First-principles data

monoclinic Bi2 Nb1 Sb1 Se14 Y4 in C2/m, no. 12 by PBE → density 5.526 g/cm³, mean distance to the nearest neighbour 2.745 Å, lattice constant a 16.61 Å, lattice constant b 9.420 Å, lattice constant c 9.805 Å, β of the conventional cell 124.9 °
Nb2S3Se in Pm by PBE+D3(BJ) → density 5.212 g/cm³, mean distance to the nearest neighbour 2.475 Å, lattice constant a 7.075 Å, lattice constant b 3.330 Å, lattice constant c 9.805 Å, β of the conventional cell 95.36 °
tetragonal Mg1 Pb1 S2 in P4/mmm, no. 123 by r2SCAN → density 5.381 g/cm³, mean distance to the nearest neighbour 2.834 Å, lattice constant a 4.012 Å, lattice constant c 5.667 Å, mean distance from the Pb site to its 6 nearest neighbours 2.836 Å
monoclinic Se4 Ti1 Zr1 in P21, no. 4 by PBE → density 5.543 g/cm³, mean distance to the nearest neighbour 2.587 Å, lattice constant a 6.355 Å, lattice constant b 6.515 Å, lattice constant c 6.670 Å, β of the conventional cell 99.17 °
Mn2Hg2S3Se in R3m by PBE (remark: not the ground state) → density 5.642 g/cm³, mean distance to the nearest neighbour 2.467 Å, lattice constant a 4.163 Å, lattice constant c 40.38 Å, mean distance from the Mn site to its 4 nearest neighbours 2.486 Å
orthorhombic Hf1 Nb3 O8 in Immm, no. 71 by PBE → density 6.644 g/cm³, mean distance to the nearest neighbour 2.050 Å, lattice constant a 6.114 Å, lattice constant b 6.866 Å, lattice constant c 6.968 Å, mean distance from the Nb site to its 6 nearest neighbours 2.060 Å
trigonal Al1 Ga1 N2 in P3m1, no. 156, ordered P3m1 structure with 12% unlike-atom pairs by PBE → density 4.625 g/cm³, mean distance to the nearest neighbour 1.926 Å, lattice constant a 3.173 Å, lattice constant c 20.54 Å
tetragonal Al1 Cu2 Ti1 in P4/mmm, no. 123 by PBE → density 5.956 g/cm³, mean distance to the nearest neighbour 2.663 Å, lattice constant a 4.005 Å, lattice constant c 3.510 Å, mean distance from the Cu site to its 8 nearest neighbours 2.663 Å